Simulation summary

amorphous GeO2, one NH3 molecule, at one cell's bottleneck, in a ring of 7 Ge and 7 O atoms, centred 1.79 Å from the nearest atom of the undisturbed glass, closest contact H to O 1.69 Å, at the transition state
functional: r2SCAN+rVV10
remark: a learned potential made the glass; a lower path may be missing
highest harmonic frequency of the guest (host atoms fixed): 3490 cm^-1
2nd highest harmonic frequency from the guest-only partial Hessian: 3400 cm^-1
3rd highest guest harmonic frequency in the frozen-host approximation: 3290 cm^-1
4th highest harmonic normal-mode frequency of the gas species with the glass network fixed: 1630 cm^-1
5th highest harmonic normal-mode frequency of the gas species with the glass network fixed: 1500 cm^-1
6th highest harmonic normal-mode frequency of the gas species with the glass network fixed: 1370 cm^-1

amorphous GeSe2, one N2 molecule, at one cell's lowest site, centred 3.28 Å from the nearest atom of the undisturbed glass, closest contact N to Se 3.33 Å, at rest
functional: r2SCAN+rVV10
remark: a learned potential made the glass
highest harmonic frequency of the guest (host atoms fixed): 2470 cm^-1
2nd highest harmonic frequency from the guest-only partial Hessian: 110 cm^-1
3rd highest guest harmonic frequency in the frozen-host approximation: 110 cm^-1
4th highest harmonic normal-mode frequency of the gas species with the glass network fixed: 100 cm^-1
5th highest harmonic normal-mode frequency of the gas species with the glass network fixed: 80 cm^-1
6th highest harmonic normal-mode frequency of the gas species with the glass network fixed: 50 cm^-1